Simulation summary

With r2SCAN meta-GGA, we obtain for a neutral Sn vacancy in L12 Pt3Sn (Pm-3m) a vacancy-induced change in total magnetic moment of 0.00 μB.
With r2SCAN meta-GGA, we obtain for a neutral Fe monovacancy in Sc$_{2}$MnFe$_{3}$ (R$\bar{3}$m) a vacancy-induced change in total magnetic moment of 0.42 μB.
With r2SCAN+rVV10, we obtain for a neutral Te monovacancy in CdZn$_{3}$Te$_{4}$ (I$\bar{4}$2m) a vacancy-induced change in total magnetic moment of 0.00 μB.
Calculations on a neutral Zr monovacancy in Pb$_{2}$ZrTiO$_{6}$ (I4mm) with r2SCAN meta-GGA yield a vacancy-induced change in total magnetic moment of 2 μB.